Relaxed structures from a DFT study of Si on P's site at the In core of the perfect 60° dislocation in InP (F-43m)

They can include metastable forms and reference structures, such as a clean host or a free molecule. Learned potentials proposed many of the starting structures, and made any amorphous part.

The defect in the dipole's cell (In288P287Si, charge -1), relaxed in r2SCAN:
576
Lattice="19.6787 -20.5315 -0.9592 23.5939 20.5315 0.4259 0 0 16.707" pbc="T T T"
P 23.928 -3.846 -0.065
In 19.05 -2.973 -0.069
In 26.34 -2.991 -0.059
P 16.71 -3.879 0.039
P 21.71 -7.255 0.123
P 29.085 -7.191 0.133
In 24.116 -6.407 0.089
P 31.542 -3.566 0.068
P 21.515 -17.532 0.213
In 23.971 -16.657 0.204
P 24.136 -14.089 0.224
In 26.582 -13.256 0.228
P 26.64 -10.67 0.19
In 21.777 -9.815 0.2
In 29.076 -9.802 0.215
In 16.907 -6.417 0.208
In 31.517 -6.221 0.196
P 11.42 -0.628 0.236
In 16.806 -16.678 0.276
P 16.95 -14.122 0.341
In 19.344 -13.239 0.265
P 19.378 -10.683 0.262
In 14.622 -9.845 0.4
P 14.551 -7.316 0.411
In 34.186 -2.925 0.422
P 12.243 -10.708 0.538
In 12.062 -3.08 0.455
In 9.825 -6.611 0.644
P 42.141 -0.464 0.589
In 37.467 0.439 0.632
P 35.008 -0.405 0.685
P 7.409 -7.325 0.769
P 9.803 -4.123 0.803
P 38.003 2.965 0.774
In 5.354 -2.929 0.933
In 33.448 4.071 0.948
In 35.857 7.307 0.894
P 33.439 6.578 1.007
P 6.036 -0.443 1.143
In 1.312 0.466 1.108
P 31.094 3.176 1.074
In 31.014 10.691 1.11
In 8.565 0.388 1.163
P 9.211 2.9 1.193
In 28.66 7.354 1.179
P 28.618 9.879 1.211
In 11.794 3.609 1.275
P 11.772 6.254 1.253
P 26.311 6.424 1.305
In 14.187 7.213 1.317
P 14.207 9.824 1.255
P 21.483 9.815 1.343
In 16.648 10.671 1.316
In 23.879 10.697 1.309
P 16.723 13.237 1.329
P 23.948 13.253 1.348
In 26.34 14.155 1.3
P 16.856 2.956 1.441
In 26.449 3.879 1.359
P 19.115 6.388 1.38
In 21.517 7.255 1.369
In 19.159 14.106 1.369
P 19.422 16.665 1.443
P 26.544 16.704 1.397
In 21.862 17.544 1.434
P 14.921 -0.555 1.463
P 24.108 2.96 1.468
In 19.264 3.825 1.47
In 17.262 0.406 1.629
P 22.162 -0.462 1.72
P 29.326 -0.421 1.715
In 24.528 0.427 1.709
P 20.279 -3.848 2.04
In 22.66 -2.989 1.998
In 31.439 0.846 2.036
P 27.668 -3.803 2.064
In 15.501 -3.002 2.109
In 30.118 -2.908 2.121
P 25.37 -7.244 2.189
In 20.487 -6.399 2.205
In 27.794 -6.381 2.205
In 20.354 -16.658 2.308
P 20.523 -14.099 2.348
In 22.939 -13.231 2.313
P 22.989 -10.665 2.29
P 30.269 -10.733 2.315
In 25.412 -9.817 2.272
P 18.108 -7.274 2.296
P 32.722 -7.184 2.299
P 17.939 -17.565 2.354
In 15.805 -13.233 2.44
In 18.188 -9.821 2.355
P 15.806 -10.694 2.477
In 13.361 -6.477 2.513
In 35.199 -6.367 2.457
P 13.222 -3.956 2.521
Si 35.378 -3.808 2.503
In 11.048 -9.905 2.643
In 37.863 -2.982 2.564
P 11.014 -7.397 2.714
P 38.584 -0.48 2.704
In 41.012 0.437 2.683
In 34.076 0.674 2.825
In 6.282 -6.436 2.876
In 8.774 -3.17 2.919
In 36.95 3.923 2.877
P 6.373 -3.902 3.003
P 34.556 3.168 3.012
P 37.012 6.452 2.968
In 32.256 7.381 3.111
P 2.444 -0.425 3.194
In 4.91 0.466 3.227
In 29.921 4.045 3.173
P 32.217 9.893 3.182
P 9.522 -0.728 3.283
P 5.475 2.995 3.251
In 7.985 3.796 3.277
P 8.1 6.38 3.281
P 29.868 6.555 3.252
In 10.565 7.184 3.329
In 12.994 10.744 3.327
In 27.442 10.73 3.311
In 13.556 0.26 3.426
P 13.137 2.842 3.386
P 15.45 6.37 3.423
In 25.112 7.284 3.397
P 17.859 9.807 3.418
P 25.065 9.833 3.39
In 20.275 10.675 3.432
P 27.479 13.267 3.375
In 22.77 14.119 3.444
P 27.647 3.011 3.452
In 15.553 3.785 3.497
In 22.896 3.843 3.544
P 22.734 6.397 3.46
In 17.874 7.236 3.459
P 20.357 13.238 3.454
P 23.011 16.674 3.521
In 25.427 17.591 3.497
P 20.516 2.967 3.577
P 18.542 -0.456 3.76
P 25.761 -0.469 3.831
In 20.915 0.425 3.773
In 28.083 0.497 3.763
P 23.926 -3.846 4.113
In 19.05 -2.973 4.108
In 26.338 -2.991 4.116
P 16.71 -3.879 4.216
P 21.709 -7.255 4.3
P 29.086 -7.191 4.311
In 24.116 -6.407 4.266
P 31.546 -3.565 4.279
P 21.515 -17.532 4.391
In 23.971 -16.657 4.382
P 24.136 -14.089 4.402
In 26.582 -13.256 4.405
In 19.344 -13.24 4.442
P 19.378 -10.683 4.439
P 26.64 -10.67 4.367
In 21.777 -9.815 4.377
In 29.076 -9.801 4.389
In 16.907 -6.417 4.384
In 31.517 -6.215 4.353
P 11.42 -0.628 4.412
In 16.806 -16.679 4.451
P 16.95 -14.123 4.518
In 14.622 -9.845 4.577
P 14.55 -7.316 4.587
In 12.062 -3.08 4.631
In 34.225 -2.888 4.577
P 12.243 -10.708 4.715
In 9.824 -6.611 4.82
P 42.142 -0.464 4.764
In 37.47 0.436 4.792
P 7.409 -7.325 4.945
P 35 -0.388 4.905
P 9.803 -4.123 4.979
P 38.003 2.962 4.953
In 5.354 -2.929 5.11
In 33.447 4.069 5.119
In 35.856 7.307 5.071
P 31.092 3.178 5.25
P 33.438 6.577 5.182
P 6.036 -0.443 5.32
In 8.565 0.388 5.34
In 1.314 0.466 5.286
In 31.014 10.691 5.286
P 9.211 2.9 5.37
P 11.772 6.254 5.43
In 28.659 7.355 5.353
P 14.207 9.824 5.43
P 28.617 9.879 5.386
In 11.794 3.61 5.452
In 26.449 3.879 5.534
P 26.311 6.425 5.481
In 14.187 7.214 5.495
In 21.517 7.255 5.546
P 21.483 9.815 5.518
In 16.65 10.666 5.511
In 23.879 10.697 5.485
P 16.728 13.231 5.506
P 23.947 13.253 5.523
In 19.16 14.107 5.544
In 26.34 14.155 5.476
P 14.921 -0.554 5.64
P 16.856 2.956 5.617
P 24.107 2.961 5.644
In 19.264 3.825 5.646
P 19.115 6.388 5.557
P 19.415 16.668 5.602
P 26.545 16.704 5.573
In 21.858 17.545 5.621
In 17.262 0.406 5.806
P 22.161 -0.462 5.896
P 29.318 -0.418 5.892
In 24.526 0.428 5.884
P 20.278 -3.848 6.217
P 27.655 -3.805 6.248
In 22.66 -2.988 6.176
In 31.427 0.852 6.215
In 15.5 -3.002 6.285
In 30.096 -2.907 6.286
In 25.411 -9.818 6.448
P 25.37 -7.244 6.367
In 20.487 -6.399 6.382
In 27.794 -6.382 6.38
P 17.935 -17.569 6.53
In 20.352 -16.66 6.484
P 20.522 -14.1 6.525
In 22.938 -13.232 6.49
P 22.989 -10.666 6.467
P 30.279 -10.719 6.491
In 18.189 -9.82 6.532
P 18.108 -7.274 6.473
P 32.732 -7.153 6.472
In 15.805 -13.232 6.617
In 35.211 -6.375 6.617
P 15.807 -10.693 6.654
In 13.361 -6.476 6.689
P 13.221 -3.956 6.697
P 35.391 -3.796 6.702
In 37.912 -2.999 6.735
In 11.048 -9.905 6.819
P 11.014 -7.397 6.891
P 38.567 -0.485 6.877
In 41.013 0.43 6.856
In 34.059 0.712 7.016
In 6.282 -6.435 7.052
In 8.774 -3.17 7.096
In 36.951 3.926 7.053
P 37.012 6.455 7.145
P 6.373 -3.901 7.179
P 34.552 3.193 7.198
In 29.919 4.049 7.347
In 32.256 7.381 7.285
P 2.446 -0.424 7.372
In 4.913 0.467 7.404
P 5.478 2.997 7.428
P 29.867 6.558 7.428
P 32.217 9.893 7.357
P 9.523 -0.728 7.459
In 7.988 3.8 7.454
P 8.105 6.385 7.457
In 10.57 7.193 7.505
In 27.443 10.73 7.487
In 13.008 10.757 7.5
In 13.556 0.26 7.603
P 13.137 2.842 7.563
P 27.646 3.013 7.629
P 15.451 6.37 7.6
P 22.734 6.397 7.636
In 17.877 7.229 7.641
In 25.112 7.284 7.573
P 17.866 9.799 7.603
P 25.066 9.833 7.566
In 20.28 10.672 7.609
P 20.361 13.236 7.628
P 27.48 13.267 7.551
In 22.776 14.117 7.621
In 15.553 3.785 7.674
In 22.895 3.843 7.72
P 23.017 16.673 7.701
In 25.432 17.592 7.675
P 20.516 2.967 7.754
P 18.541 -0.456 7.937
In 20.915 0.425 7.949
In 28.077 0.5 7.94
P 25.757 -0.468 8.009
P 23.924 -3.847 8.292
In 19.049 -2.972 8.285
In 26.334 -2.989 8.299
In 24.116 -6.407 8.443
P 16.709 -3.879 8.392
P 31.57 -3.563 8.44
P 26.643 -10.667 8.544
P 21.709 -7.255 8.477
P 29.091 -7.185 8.487
In 31.524 -6.217 8.537
P 21.515 -17.531 8.567
In 16.806 -16.681 8.627
In 23.972 -16.656 8.559
P 24.138 -14.088 8.578
In 26.584 -13.254 8.581
In 19.343 -13.241 8.619
P 19.377 -10.684 8.616
In 21.776 -9.815 8.554
In 29.08 -9.798 8.566
In 16.906 -6.416 8.561
P 11.42 -0.628 8.589
P 16.948 -14.125 8.695
In 14.622 -9.844 8.754
P 14.55 -7.315 8.764
In 12.063 -3.08 8.807
In 34.209 -2.888 8.769
P 12.243 -10.706 8.892
P 42.138 -0.463 8.941
In 9.825 -6.611 8.997
In 37.473 0.434 8.971
P 7.409 -7.324 9.121
P 34.999 -0.403 9.058
P 38 2.959 9.128
P 9.804 -4.123 9.155
In 35.857 7.309 9.248
In 5.356 -2.929 9.288
In 33.442 4.084 9.306
P 31.088 3.193 9.429
P 33.437 6.589 9.363
P 6.038 -0.443 9.498
In 8.568 0.389 9.517
In 1.314 0.467 9.463
P 9.213 2.902 9.547
In 28.659 7.355 9.53
In 31.014 10.692 9.461
In 11.795 3.613 9.629
P 11.774 6.259 9.606
P 14.209 9.832 9.606
P 28.618 9.88 9.562
In 26.448 3.88 9.711
P 19.118 6.385 9.738
P 26.31 6.425 9.658
In 14.19 7.217 9.67
In 21.519 7.254 9.723
P 21.486 9.814 9.696
In 16.647 10.679 9.677
In 23.883 10.695 9.663
P 16.724 13.261 9.678
P 23.951 13.251 9.701
In 19.171 14.097 9.72
In 26.343 14.154 9.653
P 14.921 -0.554 9.817
P 16.857 2.956 9.794
P 24.106 2.962 9.821
In 19.265 3.823 9.825
P 19.404 16.66 9.789
P 26.547 16.703 9.752
In 21.86 17.546 9.793
In 17.262 0.406 9.983
P 22.16 -0.462 10.073
P 29.321 -0.417 10.067
In 24.525 0.429 10.063
P 20.275 -3.849 10.394
P 27.675 -3.8 10.419
In 22.656 -2.988 10.353
In 31.425 0.862 10.372
P 25.374 -7.241 10.543
In 15.5 -3.001 10.462
In 30.122 -2.896 10.468
P 22.991 -10.664 10.643
In 25.414 -9.816 10.625
P 18.107 -7.274 10.65
In 20.486 -6.399 10.559
In 27.799 -6.378 10.558
P 17.934 -17.569 10.707
In 20.353 -16.659 10.661
P 20.523 -14.1 10.701
In 22.939 -13.23 10.667
P 30.279 -10.719 10.669
In 18.188 -9.821 10.709
P 32.731 -7.155 10.655
In 15.804 -13.234 10.794
P 15.806 -10.694 10.83
In 35.207 -6.383 10.806
In 13.361 -6.475 10.866
P 13.221 -3.955 10.875
P 35.393 -3.804 10.86
In 37.913 -2.993 10.924
In 11.048 -9.903 10.997
In 41.014 0.431 11.037
P 11.014 -7.396 11.068
P 38.563 -0.482 11.057
In 6.284 -6.436 11.229
In 34.05 0.693 11.184
In 36.949 3.923 11.23
In 8.776 -3.17 11.272
P 37.011 6.452 11.321
P 6.376 -3.902 11.355
P 34.553 3.177 11.367
P 2.445 -0.425 11.548
In 29.914 4.053 11.531
In 32.253 7.39 11.465
P 32.215 9.9 11.536
P 9.524 -0.727 11.636
In 4.913 0.467 11.581
P 5.478 2.997 11.605
In 7.988 3.801 11.631
P 8.105 6.386 11.634
P 29.865 6.562 11.607
P 13.138 2.844 11.739
In 10.571 7.193 11.682
P 25.068 9.832 11.744
In 27.444 10.729 11.664
In 13.008 10.753 11.681
P 27.481 13.266 11.729
In 13.557 0.262 11.78
P 27.644 3.013 11.806
P 15.452 6.373 11.776
P 22.736 6.397 11.814
In 17.875 7.237 11.813
In 25.114 7.282 11.751
P 17.862 9.812 11.772
In 20.281 10.67 11.785
P 20.363 13.235 11.807
In 22.778 14.116 11.798
P 20.518 2.965 11.931
In 15.554 3.787 11.851
In 22.897 3.842 11.898
P 23.01 16.672 11.876
In 25.429 17.591 11.85
P 18.541 -0.456 12.114
In 20.915 0.423 12.127
In 28.081 0.5 12.12
P 25.759 -0.468 12.184
P 23.926 -3.846 12.464
In 19.049 -2.973 12.462
In 26.337 -2.989 12.468
In 24.116 -6.407 12.619
P 16.709 -3.879 12.569
P 31.569 -3.562 12.62
P 21.515 -17.532 12.744
In 23.971 -16.656 12.735
P 26.643 -10.667 12.721
In 21.777 -9.815 12.73
In 29.08 -9.798 12.745
P 21.71 -7.255 12.653
P 29.091 -7.185 12.665
In 16.906 -6.417 12.738
In 31.523 -6.218 12.723
In 16.805 -16.681 12.806
P 24.137 -14.088 12.755
In 26.584 -13.254 12.758
In 19.343 -13.241 12.795
P 19.378 -10.684 12.793
P 11.421 -0.626 12.767
P 16.948 -14.125 12.871
In 14.622 -9.844 12.93
P 14.55 -7.315 12.941
In 34.208 -2.889 12.936
In 12.063 -3.079 12.985
P 12.243 -10.706 13.068
P 42.138 -0.464 13.119
In 9.825 -6.61 13.175
P 34.993 -0.402 13.232
In 37.469 0.434 13.157
P 7.409 -7.324 13.3
P 9.804 -4.122 13.333
P 38 2.959 13.305
In 35.856 7.308 13.424
In 5.358 -2.929 13.462
In 33.441 4.081 13.472
P 33.436 6.586 13.535
In 1.314 0.466 13.639
P 31.089 3.184 13.603
In 31.014 10.692 13.642
P 6.038 -0.443 13.673
In 8.569 0.389 13.693
P 9.213 2.902 13.723
In 28.659 7.356 13.71
P 28.618 9.88 13.742
In 11.795 3.612 13.806
P 11.774 6.258 13.783
P 26.311 6.424 13.836
In 14.189 7.216 13.848
P 14.209 9.831 13.786
In 23.882 10.695 13.838
In 26.343 14.154 13.83
In 26.449 3.879 13.891
P 19.117 6.386 13.908
In 21.519 7.253 13.899
P 21.486 9.814 13.873
In 16.647 10.678 13.855
P 16.724 13.26 13.86
P 23.951 13.251 13.878
In 19.171 14.097 13.9
P 26.549 16.703 13.924
P 14.921 -0.554 13.994
P 16.857 2.956 13.971
P 24.108 2.961 13.999
In 19.264 3.823 14
P 19.401 16.66 13.971
In 21.858 17.546 13.973
P 29.321 -0.418 14.243
In 17.262 0.406 14.159
In 24.528 0.427 14.24
P 22.162 -0.462 14.25
In 22.661 -2.989 14.529
P 20.279 -3.848 14.57
P 27.661 -3.804 14.588
In 15.5 -3.002 14.639
In 30.103 -2.903 14.649
In 31.429 0.855 14.56
P 25.37 -7.244 14.719
In 20.487 -6.399 14.735
In 27.794 -6.381 14.736
In 20.352 -16.66 14.838
In 22.938 -13.231 14.843
P 22.989 -10.666 14.82
P 30.279 -10.72 14.846
In 25.411 -9.817 14.802
P 18.108 -7.274 14.826
P 32.733 -7.155 14.835
P 17.934 -17.57 14.885
P 20.522 -14.1 14.878
In 18.189 -9.82 14.885
In 15.805 -13.231 14.97
P 15.807 -10.693 15.007
In 13.361 -6.476 15.043
In 35.211 -6.375 14.994
P 35.385 -3.797 15.019
P 13.221 -3.956 15.052
In 37.907 -2.998 15.115
In 11.048 -9.905 15.174
P 11.014 -7.397 15.245
P 38.563 -0.483 15.237
In 41.01 0.429 15.216
In 6.282 -6.435 15.407
In 34.058 0.705 15.367
In 36.951 3.927 15.407
P 6.373 -3.901 15.533
In 8.774 -3.17 15.45
P 34.553 3.191 15.536
P 37.013 6.455 15.497
In 32.256 7.381 15.643
P 2.446 -0.425 15.723
In 29.921 4.047 15.708
P 32.217 9.893 15.713
P 9.523 -0.728 15.814
In 4.913 0.467 15.756
P 5.478 2.997 15.781
In 7.988 3.8 15.807
P 8.104 6.385 15.811
P 29.868 6.557 15.784
In 27.442 10.73 15.842
P 13.137 2.842 15.916
In 10.57 7.192 15.86
In 25.112 7.283 15.928
P 17.865 9.801 15.942
P 25.066 9.833 15.922
In 13.008 10.754 15.861
P 27.48 13.267 15.906
In 13.556 0.26 15.956
P 27.647 3.011 15.984
In 15.553 3.784 16.027
P 15.451 6.369 15.952
P 22.734 6.397 15.991
In 17.876 7.231 15.987
In 20.279 10.672 15.961
P 20.361 13.235 15.987
In 22.775 14.116 15.974
P 23.02 16.671 16.046
In 25.435 17.591 16.023
P 20.517 2.967 16.108
In 22.896 3.842 16.075
P 18.542 -0.456 16.29
In 20.916 0.425 16.303
In 28.084 0.497 16.299
P 25.762 -0.469 16.362
